Formula; Space group; Theory; Result
Ge2NbO8Y; I-4m2; DFT (r2SCAN); E(VB) − E(VB−1) 0.04 eV
sodium magnesium iron oxide Na3Mg2FeO6; C2/m; r2SCAN+U; "density of states effective mass for electrons 3.2 mₑ; N_c at room temperature 1.5e+20 per cm³; CB1–CB2 separation within the CBM spin channel 0.16 eV; spin splitting between the conduction band edges 0.77 eV; m_h* 3.1 mₑ; valence band DOS mass 3.9 mₑ"
FeO6P2; C2/c; r2SCAN+U shifted to the HSE06 gap; "589 nm refractive index along an indicatrix axis inclined at 40° to a 1.64; refractive index n_b at 589 nm 1.66; n (λ = 589 nm, E at 11° to c) 1.68"
HF; Cmcm; r2SCAN+rVV10 shifted to the HSE06 gap; "static refractive index n(0) 1.32; ion-clamped dielectric constant 1.75; refractive index at 589 nm 1.33; Δn (long-wavelength limit) 0.101; Δn(589 nm) 0.102; Abbe coefficient 140"